Calculated properties

amorphous HfO2 with 6.7 OH per nm², reaction C6H11O* + H2O → C6H12O + OH* at a full inhibitor layer of 3-hexyne (bound by hexyne + H* → C6H11*; 2.5 per nm²), 1.19 nm² cell by r2SCAN+rVV10 (remark: one patch of a glass that a learned potential made) => d_TS(H–O) of the bond formed in the reaction 1.13 Å, d_TS(O–Hf) of the bond formed in the reaction 2.27 Å, O–H separation at the saddle point for the bond that breaks 1.30 Å, O–Hf separation at the saddle point for the bond that breaks 2.20 Å, lower bound on the magnitude of the imaginary vibrational frequency at the transition state 457 cm^-1, ZPE correction to E_TS (reference: separated reactants) 0.01 eV
hydroxylated (101) surface of α-cristobalite SiO2, 4.9 OH nm⁻², all single silanols, reaction O-HfI3* + H2O + H2O → O-HfI2(OH)* + HI + H2O (co-reactant's ligand exchange; following O-H* + HfI4 → O-HfI3* + HI; the grafted Hf is bonded to one O and one OH of the surface), 1.63 nm² cell by r2SCAN+rVV10 (remark: the saddle covers only part of the step; the saddle may be that of another motion) => d(H–O) at the TS (bond formed) 1.28 Å, d(H–I) at the TS (bond formed) 2.33 Å, d(Hf–O) at the TS (bond formed) 2.08 Å, R(O-H) in the transition-state geometry, shorter of the two bonds broken 1.01 Å, TS bond length of the longer of the two O–H bonds that are cleaved 1.14 Å, R(Hf-I) in the transition-state geometry, bond broken 4.29 Å
a-Al2O3 with an OH site density of 7.2 sites/nm², reaction OH* + PhPO3H2 → C6H6O3P* + H2O (PhPO3H2 = phenylphosphonic acid), 1.11 nm² cell by r2SCAN+rVV10 (remark: one patch of a glass that a learned potential made; the slab has a lower form) => d_TS(H–O) of the bond formed in the reaction 0.99 Å, d_TS(Al–O) of the bond formed in the reaction 2.43 Å, O–H separation at the saddle point for the bond that breaks 1.74 Å, lower bound on the magnitude of the imaginary vibrational frequency at the transition state 156 cm^-1